Simulation summary

Q: What does optB88-vdW give for Pb<sub>2</sub>Fe<sub>2</sub>OS<sub>2</sub>F<sub>2</sub> (I4/mmm, No. 139) (at the lattice parameters of Ba<sub>2</sub>Fe<sub>2</sub>OS<sub>2</sub>F<sub>2</sub>)?
A: The DOS within ~0.2 eV of E<sub>F</sub> is 0.351 states/eV per atom, the spin polarisation in the vicinity of the Fermi level is -82.53 % and the largest local spin magnetic moment μ<sub>spin</sub> is 3.449 Bohr magnetons.

Task: estimate the r²SCAN+rVV10 result for CoCuAl2 (Cmme).
Answer: DOS within ~0.2 eV of E<sub>F</sub> 0.105 states/eV per atom

Task: estimate the AM05+U result for Ba<sub>2</sub>YZrO<sub>6</sub> (C2/m, No. 12).
Answer: DOS within ~0.2 eV of E<sub>F</sub> 1.065 states/eV per atom

Task: estimate the r²SCAN-L result for AgPtCu (P4/nmm) (on the lattice of CoPtCu).
Answer: DOS within ~0.2 eV of E<sub>F</sub> 0.325 states/eV per atom